Simulation summary

compound; system; functional; remark; result
the reaction O2* → 2 O* on Rh(211) precovered with 1.7 (EtCp) per nm²; 1.78 nm² cell; r2SCAN+rVV10//rev-vdW-DF2; "the same calculation in rev-vdW-DF2 missed its lab check on clean surfaces' barriers; the slab's lower magnetic state isn't used"; reverse activation barrier from the separately adsorbed products 3.02 eV
the reaction H2* → 2 H* on Al-terminated Al3Ti(110) precovered with 8.6 I per nm²; 1.4 nm² cell; r2SCAN+rVV10//rev-vdW-DF2; "the same calculation in rev-vdW-DF2 missed its lab check on clean surfaces' barriers; the surface itself rearranges; the layer rearranges into a lower form than its reference; an adsorbed state may be short-lived; the layer has a lower arrangement that the search missed; counts from the reactant's rearranged layer; the top may be too high, as its layer is in a higher form than the reactant's; the search may have missed a lower arrangement of the layer; may include a further rebuilding of the surface; a lower path may have been missed; DFT didn't follow the whole path"; reverse activation barrier from the separately adsorbed products 1.94 eV
elementary step H₂* → 2H* on Mo(110) in the presence of 12.5 CO* per nm²; 1.12 nm² cell; RPBE//rev-vdW-DF2; getting through the layer probably has a higher barrier; reverse activation barrier from the separately adsorbed products 1.45 eV
reaction CO* → C* + O* on Al/Co-terminated CoAl(110) precovered with 6.6 O per nm²; 0.91 nm² cell; RPBE//rev-vdW-DF2; -; "reverse activation barrier from the separately adsorbed products 1.50 eV; transition-state energy relative to that on the clean surface, both referenced to the gas phase -0.40 eV"
reaction SiH2I2* → SiH2I* + I* on Si-terminated PtSi(011) (axes b < a < c) precovered with 4.4 PF3 per nm²; 1.58 nm² cell; r2SCAN+rVV10//rev-vdW-DF2; "the same calculation in rev-vdW-DF2 missed its lab check on clean surfaces' barriers; the layer rearranges into a lower form than its reference; an adsorbed state may be short-lived; the surface itself rearranges; the layer rearranges into a higher form than its reference, and a lower one may exist; the layer has a lower arrangement that the search missed; the search may have missed a lower arrangement of the layer"; reverse activation barrier from the separately adsorbed products 1.36 eV
reaction H2O* + O* → 2 OH* on Ni/Si-terminated NiSi(111) precovered with 13.0 O per nm²; 1.16 nm² cell; rev-vdW-DF2; "this method missed its lab check on clean surfaces' barriers; the surface itself rearranges; the layer rearranges into a lower form than its reference; an adsorbed state may be short-lived; the layer has a lower arrangement that the search missed; may include a further rebuilding of the surface; the products may have a lower form, or attract; the top lies below the separated reactants or products"; reverse activation barrier from the separately adsorbed products -0.94 eV
HCHO* → HCO* + H* step on the (0001) facet of Ru precovered with 0.6 p-cymene per nm²; 1.59 nm² cell, cymene: p-cymene; optB88-vdW//rev-vdW-DF2; "the same calculation in rev-vdW-DF2 missed its lab check on clean surfaces' barriers; an adsorbed state may be short-lived"; reverse activation barrier from the separately adsorbed products 0.41 eV
decomposition of surface-bound CH₄ to surface-bound CH₃ and H on Si-terminated Mo₃Si(110) bearing a CH₃ precoverage of 7.4 per nm²; 1.35 nm² cell; RPBE//rev-vdW-DF2; "the layer rearranges into a lower form than its reference; the layer has a lower arrangement that the search missed; the barrier may be too high, as the path starts above the reactants' lowest state; the layer rearranges into a higher form than its reference, and a lower one may exist"; reverse activation barrier from the separately adsorbed products 0.48 eV
reaction Ir(C₂H₄)* → Ir* + C₂H₄* on Al/Ir-terminated IrAl(110) precovered with 5.9 AlCl per nm²; 1.02 nm² cell; rev-vdW-DF2; "this method missed its lab check on clean surfaces' barriers; an adsorbed state may be short-lived; the layer rearranges into a higher form than its reference, and a lower one may exist; only an estimate, as no saddle converged"; reverse activation barrier from the separately adsorbed products 1.58 eV
the reaction SiH2Cl2* → SiH2Cl* + Cl* on Si-terminated NbSi2(10-12) precovered with 3.9 N(CH3)2 per nm²; 1.53 nm² cell; r2SCAN+rVV10//rev-vdW-DF2; "the same calculation in rev-vdW-DF2 missed its lab check on clean surfaces' barriers; the surface itself rearranges; the barrier may be far too high, as the path may not begin at the reactant's lowest pose; the layer rearranges into a higher form than its reference, and a lower one may exist; getting through the layer probably has a higher barrier; the saddle is mainly another motion than the bond's breaking; further bonds break past the saddle"; reverse activation barrier from the separately adsorbed products 1.41 eV
splitting of Si₃H₈* into SiH₃SiH₂* and SiH₃* on the silicon-terminated (111) face of CoSi₂ already carrying 9.0 adsorbed chlorine atoms per square nanometer; 1.12 nm² cell; rev-vdW-DF2; "this method missed its lab check on clean surfaces' barriers; the layer rearranges into a higher form than its reference, and a lower one may exist; an adsorbed state may be short-lived; the surface itself rearranges; may include a further rebuilding of the surface; only an estimate, as no saddle converged"; reverse activation barrier from the separately adsorbed products 1.41 eV
the reaction SiH4* → SiH3* + H* on Ir(211) precovered with 1.6 acac per nm²; 1.82 nm² cell, acac: acetylacetonate; rev-vdW-DF2; "this method missed its lab check on clean surfaces' barriers; a bond is so stretched that an adsorbate may be little more than its pieces; the layer rearranges into a higher form than its reference, and a lower one may exist; an adsorbed state may be short-lived; the layer has a lower arrangement that the search missed; counts from the reactant's rearranged layer; the search may have missed a lower arrangement of the layer; the saddle is mainly another motion than the bond's breaking; further bonds break past the saddle"; reverse activation barrier from the separately adsorbed products 3.06 eV
dissociation SiH₃Cl* → SiH₂Cl* + H* on the mixed Ru/Si-terminated RuSi(110) surface (CsCl structure) precovered with 6.2 CO per nm²; 0.97 nm² cell; rev-vdW-DF2; this method missed its lab check on clean surfaces' barriers; "reverse activation barrier from the separately adsorbed products 0.95 eV; Ea,app (from the gas-phase reactant) -0.41 eV; transition-state energy relative to that on the clean surface, both referenced to the gas phase 0.95 eV"
SiH₂Cl₂* → SiH₂Cl* + Cl* reaction on Ni-precovered (22.9 Ni/nm²), Ni-terminated δ-Ni₂Si(100) with axes b < a < c; 1.05 nm² cell; rev-vdW-DF2; "this method missed its lab check on clean surfaces' barriers; the path may rise further; only an estimate, as no saddle converged; further bonds break past the saddle"; "reverse activation barrier from the separately adsorbed products 2.22 eV; Ea,app (from the gas-phase reactant) -0.93 eV"
the reaction HCl* → Cl* + H* on Si-terminated tetragonal WSi2(112) precovered with 12.1 F per nm²; 1.24 nm² cell; RPBE//rev-vdW-DF2; "the surface itself rearranges; the layer rearranges into a higher form than its reference, and a lower one may exist; the layer has a lower arrangement that the search missed; the search may have missed a lower arrangement of the layer; may include a further rebuilding of the surface; the saddle is mainly another motion than the bond's breaking"; reverse activation barrier from the separately adsorbed products 1.81 eV
the reaction N(CH3)2* → CH3NCH2* + H* on Al-terminated Al3Ta(110) precovered with 17.2 Al per nm²; 1.4 nm² cell; optB88-vdW//rev-vdW-DF2; "the same calculation in rev-vdW-DF2 missed its lab check on clean surfaces' barriers; the surface itself rearranges; the barrier may be too high, as the path starts above the reactants' lowest state; the saddle has no imaginary mode on a rigid slab"; reverse activation barrier from the separately adsorbed products 1.02 eV
reaction Al(CH3)3* → Al(CH3)2* + CH3* on Al/Ni-terminated NiAl(110) precovered with 2.4 dmap per nm²; 1.64 nm² cell, dmap: 1-dimethylamino-2-propoxide; rev-vdW-DF2; "this method missed its lab check on clean surfaces' barriers; the layer rearranges into a higher form than its reference, and a lower one may exist; the layer rearranges into a lower form than its reference; the layer has a lower arrangement that the search missed; the saddle has no imaginary mode on a rigid slab"; reverse activation barrier from the separately adsorbed products 0.57 eV
the reaction AlH(CH3)2* → Al(CH3)2* + H* on Al-terminated RuAl(100) precovered with 11.2 CO per nm²; 1.07 nm² cell; RPBE//rev-vdW-DF2; "the layer rearranges into a higher form than its reference, and a lower one may exist; an adsorbed state may be short-lived; the surface itself rearranges"; reverse activation barrier from the separately adsorbed products 1.34 eV
the reaction SiH2I2* → SiH2I* + I* on Si-terminated TaSi2(10-12) precovered with 9.2 Cl per nm²; 1.53 nm² cell; RPBE//rev-vdW-DF2; "the surface itself rearranges; the layer rearranges into a higher form than its reference, and a lower one may exist; the layer has a lower arrangement that the search missed; the barrier may be too high, as the path starts above the reactants' lowest state; counts from the reactant's rearranged layer; the top may be too high, as its layer is in a higher form than the reactant's; may include a further rebuilding of the surface; the layer is metastable; DFT didn't follow the whole path"; reverse activation barrier from the separately adsorbed products 1.38 eV
reaction SiH3CH3* → CH3* + SiH3* on Si-terminated MnP-type RhSi(011) (axes b < a < c) precovered with 4.4 CH2CHCH2 per nm²; 1.58 nm² cell; rev-vdW-DF2; "this method missed its lab check on clean surfaces' barriers; the layer rearranges into a higher form than its reference, and a lower one may exist; the barrier may be too high, as the path starts above the reactants' lowest state"; reverse activation barrier from the separately adsorbed products 4.36 eV
reaction SiH3CH3* → CH3* + SiH3* on Si-terminated IrSi(011) (axes b < a < c) precovered with 4.4 PF3 per nm²; 1.57 nm² cell; rev-vdW-DF2; "this method missed its lab check on clean surfaces' barriers; an adsorbed state may be short-lived"; reverse activation barrier from the separately adsorbed products 2.33 eV